DFT results

* SiH3(NMe2) adsorbed on bare amorphous HfO2, non-dissociative adsorption, θ = 0.84 nm⁻²: r2SCAN+rVV10 (remark: one small patch, and a learned potential made the glass) surface deformation energy 1.52 eV, adsorbate deformation energy 3.46 eV, interaction energy of the deformed adsorbate and surface -7.13 eV, E_ads,nl (nonlocal dispersion part of the adsorption energy) -0.46 eV
* α-cristobalite SiO₂(101) with single silanols (one OH per surface Si) at 4.9 per nm², reaction O-AlMeCl* + OH → O-AlCl(OH)* + Me (ligand's substitution by a radical; following O-H* + AlMe2Cl → O-AlMeCl* + CH4; the grafted Al is bonded to one O and one OH of the surface), surface cell area 1.63 nm²: r2SCAN+rVV10 ΔE_ZPE of the overall reaction, from separated reactants to separated products -0.02 eV
* elementary step CC(O)CHC(CF₂)O* → CC(O)CHC(CF)O* + F* on the Al/Cu-terminated η2-CuAl(001) surface, with cell axes ordered b < c < a: harmonic transition-state theory on RPBE//rev-vdW-DF2 (remark: the surface itself rearranges) log10 of the forward rate constant in s⁻¹ at 200 °C 10.2, log10 of the forward rate constant in s⁻¹ at 300 °C 10.7, log10 of the forward rate constant in s⁻¹ at 400 °C 11.0, log10 of the site-normalized backward rate constant in s⁻¹ at unit coverages, 300 °C -2.2
* unsupported 8-cation-layer (011) slab cleaved from ferroelectric o-Hf₀.₅Zr₀.₅O₂ (Pca21), c as the polar axis, Hf layers alternating with Zr layers, 37 Å² surface cell with 4 H₂O added to each side and 1 H⁺ removed from the positive side and placed on the negative side: r2SCAN+rVV10 (remark: not checked against measurements; some molecules are loosely bound and turn easily; sensitive to the arrangement of H; the k-mesh can miss a band edge) ionization potential of the negatively polarized surface 6.37 eV, electron affinity (positive polarization face) 1.91 eV, electron affinity E_vac − EC on the side with negative bound polarization charge 1.73 eV
* α-Al₂O₃(0001) slab with a fluorinated surface holding 10.2 F per nm², ligand transfer F* + SiHCl(CH3)2 → Cl* + SiHF(CH3)2, which hands Cl to a top Al atom (originally bonded to 2 O and 2 F), surface unit cell of 1.37 nm²: ωB97M-V//r2SCAN+rVV10 (remark: not checked against measurements; the starting site has a lower form) energy of the most strongly bound state found relative to the separated reactants -1.34 eV, ΔEr from the lowest-energy bound state found to the separated products 1.13 eV
* Si(100)-(2×1), with one H on each dimer atom, then modified (added HF: 3.4 per nm²), recoil ejection of H from the surface, kick along the outward normal to the H atom, which has 1 H-Si bond to the surface and lies 1.92 Å below the highest atom, 1.18 nm² cell at 0 K: RPBE on r2SCAN geometries (remark: the same calculation in r2SCAN missed its lab check on differences between elements' cohesive energies) neutral H removal energy at frozen geometry 3.34 eV
* adsorbate-free Pd (111) facet, surface Pd atom (bonded to 9 Pd, and to Cl of the adsorbate; 0.1 Å above the adsorbate-free surface's top heavy atom; one of 6 alike) beside the adsorbed product of the step TiCl4 → TiCl3* + Cl*, at a coverage of 0.95/nm²: RPBE ΔSCF on r2SCAN+rVV10 geometries (remark: its lab check passed, but had no case like this; the product may have lower forms) Pd 3d5/2 core-level binding energy relative to EF (calibrated against one experimental peak) 334.86 eV, ΔBE(Pd 3d5/2) vs. the substrate peak -0.23 eV
* amorphous Ga-Zn mixed oxide with a molar Ga-to-Zn ratio of 2:1, Ga atom (bonded to 4 O; 3.82 Å from the defect) at interstitial H (charge -1; as a hydroxyl; nearest metals Ga at 2.5 Å, Ga at 2.5 Å, Ga at 2.6 Å, Ga at 3.0 Å and Ga at 3.1 Å): r2SCAN (remark: not checked against measurements; a learned potential made the glass; metals trap two of the electrons; includes a lasting rearrangement of the glass; without the cell's charged background, about 0.2 eV higher per unit of positive charge; with the core hole its sign may differ) Ga 1s XPS binding energy shift (initial-state approximation) referenced to the mean of all Ga sites in the defect-free film -0.13 eV, Ga 1s BE shift (initial state only, same atom, defective minus pristine) -0.21 eV
* solution-phase reaction SiF₃(SbH₂) + H₂O → SiF₃(OH) + SbH₃ (solvent: water), pure water as a continuum only, non-dissociated solutes at 1 mol/L: ωB97M-V/C-PCM//B3LYP-D4 (remark: checked against only a few measurements) reaction free energy at 25 °C -95.0 kJ/mol
* extra carbon atom in an interstitial position near the SiO₂/SiC(1-100) boundary (4H polytype), 0.6 Å past interface 2 into the amorphous SiO₂, for q = +2 bound to 1 O + 1 Si, for q = -2 bound to 3 Si: HSE06 (remark: one site in one model; this method missed its lab check) isotropic 17O hyperfine parameter at the most spin-polarized atom in charge state +1 -30.1 MHz
* the reaction NO* → N* + O* on Ir(100): optB88-vdW//rev-vdW-DF2 (remark: the same calculation in rev-vdW-DF2 missed its lab check) transition-state energy relative to the adsorbed reactant 0.26 eV
* amorphous In-Ga mixed oxide with a molar In-to-Ga ratio of 1:5, Ga atom (bonded to 4 O; to 5 O without the defect; 2.49 Å from the defect) at an O vacancy holding two H (charge +2; as one H on metal and a hydroxyl; the missing O was bonded to 3 Ga; nearest metals Ga at 1.8 Å, Ga at 2.1 Å, Ga at 2.1 Å, Ga at 3.1 Å and Ga at 3.6 Å): r2SCAN (remark: such values missed their lab check; a learned potential made the glass) ⁷¹Ga quadrupole coupling constant (C_Q) 23.1 MHz, electric-field-gradient (EFG) asymmetry η 0.58